With r²SCAN, we obtain for RhIn3 in Cmcm a ħω_p (intraband, unscreened) of 4.53 eV, a minimum principal-axis bare plasma energy ħω_p,min of 3.91 eV, an energy of the lowest plasmon mode of 12.64 eV, a percentage of solar radiation absorbed by an opaque slab of 40 %, a T$_{vis}$ of a 10 nm film of 18 % and a spectral width of the hyperbolic regime of 0.00 eV.

With r²SCAN, we obtain for Au2ZnAl2 in Pmmn a ħω_p (intraband, unscreened) of 7.05 eV, a minimum principal-axis bare plasma energy ħω_p,min of 5.79 eV, an energy of the lowest plasmon mode of 13.86 eV, a plasmonic quality factor −ε$_1$/ε$_2$ at 633 nm of 0.30, a percentage of solar radiation absorbed by an opaque slab of 31 % and a T$_{vis}$ of a 10 nm film of 24 %.